Crystal & Symmetry & Case & Functional & Lattice constant a [Å] & Lattice constant c [Å] & Density [g/cm³] & Mean distance to the nearest neighbour [Å] & Shortest distance from Fe to its first shell of neighbours [Å] & Longest distance from Fe to its first shell of neighbours [Å] & lab value \\
\hline
FePt2Ni & P4/mmm & -0.5% biaxial strain in the (001) plane & DFT-r2SCAN & 3.835 & 3.662 & 15.56 & 2.651 & 2.651 & 2.712 & unstrained FePt2Ni (ferronickelplatinum, P4/mmm): a = 3.871, c = 3.635 Å, density = 15.39 g/cm³ (calculated from X-ray cell) \\